{"formula": "La4Tl2O", "sg": "#139", "xc": "hybrid DFT (HSE06)", "remark": "without LO-TO splitting", "highest Γ-point phonon frequency [cm^-1]": 337}
{"formula": "ordered MgPt5As1.5P0.5", "sg": "#5", "xc": "DFT (r2SCAN)", "DOS within ~0.4 eV of EF [states/eV per atom]": 0.442}
{"formula": "KZnBi", "sg": "#129", "xc": "PET-OMAD-S+D3(BJ) (machine-learned potential)", "E_f [eV atom⁻¹]": -0.25}
{"formula": "ZrPt3Ge2Si2", "sg": "#6", "xc": "DFT (LDA)", "remark": "doubtful: it includes the strain energy of another functional's geometry", "E_f [eV atom⁻¹]": -0.49}
{"formula": "Cu2MoCl6", "sg": "#146", "xc": "HSE06+D3(BJ)", "largest on-site spin moment [μ_B]": 1.765}
{"formula": "Cu2NbVO6", "sg": "#146", "case": "-3% axial strain in the [0001] direction", "xc": "DFT-PBEsol", "energy difference ΔE with respect to the unstrained lattice [meV atom⁻¹]": 4.622, "axial stress under uniaxial loading (tensile positive) [GPa]": -4.222}
{"formula": "CrIr3", "sg": "#194", "case": "+1.5% axial strain in the [0001] direction", "xc": "DFT-PBEsol", "average volume per atom [Å3/atom]": 13.5}
{"formula": "LiNbO3-type ZnSnO3", "sg": "#161", "xc": "rigid-ion Morse (force field)", "modulus of rigidity (Hill average) [GPa]": 97.82, "VRH Young's modulus [GPa]": 248.4, "c11 [GPa]": 311.4, "c12 [GPa]": 112.5, "c13 [GPa]": 116.7, "c33 [GPa]": 305.6}
{"formula": "PtAuO2", "sg": "#10", "xc": "TM", "DOS within ~0.2 eV of EF [states/eV per atom]": 0.369}
{"formula": "AuCuFe2O4", "sg": "#187", "case": "biaxial ε∥ = +1.2%, (0001) plane", "xc": "DFT (r2SCAN)", "a-axis lattice constant [angstrom]": 3.068, "c [angstrom]": 11.85, "density [g/cm^3]": 7.502, "mean nearest-neighbour (NN) spacing [angstrom]": 1.963, "minimum distance from Au to its nearest neighbors [angstrom]": 2.052, "distance from gold to the furthest atom in its first coordination sphere [angstrom]": 2.052}
{"formula": "TeO3", "sg": "#167", "case": "-1.6% axial strain in the [0001] direction", "xc": "hybrid DFT (HSE06)", "calculated Eg^dir [eV]": 3.111, "harmonic mean of the directional hole effective masses [mₑ]": 3.567, "energy difference ΔE with respect to the unstrained lattice [meV atom⁻¹]": 2.081, "axial stress under uniaxial loading (tensile positive) [GPa]": -3.515}
{"formula": "Hg4Ag", "sg": "#87", "xc": "SOGGA", "E_f [eV atom⁻¹]": 0.03}